Compound; Case; Method; Remark; Lattice thermal conductivity at 300 K (with only the defect's force-constant change, as if it had no mass) [W/(m K)]
4H-SiC; Co at an interstitial site (Co_i), 4H polytype, charge +1, 2 unpaired electrons, no free-carrier scattering, 1e20 defects/cm³, averaged over directions; HSE06 (partly with r2SCAN force constants) + T-matrix and Boltzmann transport; "the same calculation in r2SCAN missed its lab check on dopants that give free carriers; the defect's scattering is probably a little low; leaves out scattering by the defect's spin or reorientation"; 375